| compound | space group | system | functional | remark | result | observed |
|---|---|---|---|---|---|---|
| Ni5Cu | P-6m2 | +0.75% biaxial strain in the (0001) plane | MEAM (force field) | - | energy relative to the unstrained cell 1.511 meV/atom; mean in-plane stress, positive in tension 2.855 GPa | - |
| NdPd2Sn2 | I4/mmm | -1% uniaxial strain along [100] | HLE17 | - | magnetic moment 0.87 μB per atom | - |
| Hf2Pt3Cu3 | Pmmm | - | HSE06 hybrid DFT | - | theoretical band gap 0.00 eV | - |
| NaO₃Ta | No. 221 | on the lattice of NaUO3 | HISS | - | theoretical smallest direct gap 4.456 eV | unstrained NaO3Ta (orthorhombic, Pnma): band gap 4.1 eV (direct) |
| C₄H₄I₂HgN₂ | No. 15 | - | r2SCAN+D3(BJ) | - | density 4.068 g/cm³; mean distance to the nearest neighbour 1.494 Å; lattice constant a 10.57 Å; lattice constant b 13.82 Å; lattice constant c 7.811 Å; β of the conventional cell 130.1 ° | - |
| SrCaCu2As2 | P-3m1 | - | DFT (PBEsol) | - | volume 20.4 Å³ per atom | - |
| CS₁₄ | No. 166 | at 1.5 GPa | HSE06+BSE | - | binding energy of the lowest direct exciton 1.137 eV; energy of the lowest bright exciton 3.104 eV | - |
| CaSb | P63/mmc | +4.5% biaxial strain in the (0001) plane, other dimensions held | SG4 | doubtful: the k-mesh, or the interpolation on it, may be too coarse | energy relative to the unstrained cell 35.31 meV/atom; mean in-plane stress, positive in tension 3.634 GPa | - |
| C₃H₇NO₂ | No. 2 | at 2 GPa | r2SCAN+D3(BJ) | doubtful: two programs disagree under rVV10 | electron effective mass 2.87 electron masses | - |
| Ag2Co2PtAl5 | C2/m | - | DFT (PBEsol) | - | density 8.044 g/cm³; mean distance to the nearest neighbour 2.490 Å; lattice constant b 4.179 Å; lattice constant c 5.245 Å; β of the conventional cell 107.5 °; mean distance from the Ag site to its 14 nearest neighbours 2.816 Å | - |
| Mo3VS2Se6 | Pm | +1.2% biaxial strain in the (001) plane | vdW-DF-C09 | - | density of states within about 0.4 eV of the Fermi level 0.329 states/eV per atom | - |
| Cd₇MgS₄Se₄ | No. 156 | - | PET-OMat-S (machine-learned potential) | - | lowest optical phonon at the zone centre (negative if imaginary) 19.33 cm⁻¹ | - |
| 1T-SnSe2 | P-3m1 | - | r2SCAN+D3(BJ) | - | energy relative to the P21/c structure -86.51 meV/atom | - |
| Ru₇W₆ | No. 166 | - | DFT (PBEsol) | - | volume 14.7 Å³ per atom | - |
| Hf₂Pd₁₂ScTi | No. 139 | -1% uniaxial strain along [100] | r2SCAN meta-GGA | - | density of states within about 0.4 eV of the Fermi level 0.149 states/eV per atom; energy relative to the unstrained cell 1.239 meV/atom; uniaxial stress, positive in tension -2.598 GPa | - |
| HfK₂Li₂Te₄ | No. 12 | - | DFT (PBEsol) | - | formation energy -0.99 eV per atom | - |
| Al₄AuCo₃ | No. 156 | - | PBEsol+SOC | - | magnetic moment 0.44 μB per atom | - |
| SrTa2P2O11 | Cm | - | r2SCAN meta-GGA | - | volume 13.8 Å³ per atom | - |
| AuGa₁₂PtSr₂ | No. 139 | +3% biaxial strain in the (100) plane | TASK | - | density of states within about 0.4 eV of the Fermi level 0.258 states/eV per atom | - |
| CrF₆Ta | No. 123 | P4/mmm order with 33% unlike pairs | r2SCAN meta-GGA | - | density of states within about 0.4 eV of the Fermi level 0.362 states/eV per atom; spin polarisation near the Fermi level -21.68 %; largest spin moment on one atom 3.330 μB | - |
| MgMn₃Te₄ | No. 215 | - | r2SCAN meta-GGA | not the ground state | formation energy -0.69 eV per atom | - |
| Nb2Sn3S10 | C2/m | +4.5% shear strain between [010] and [100] | HSE06+D3(BJ) | - | theoretical smallest direct gap 0.882 eV | - |
| O₃PtSr | No. 63 | - | MACE-MPA-0+D3(BJ) (machine-learned potential) | - | bulk modulus 144 GPa | - |
| NbCoCu4 | F-43m | -1.5% biaxial strain in the (001) plane | DFT-LDA | - | theoretical band gap 0.00 eV | - |